Calculated properties

[PBEsol] ScLa2InO6 (R3): formation energy = -3.10 eV/atom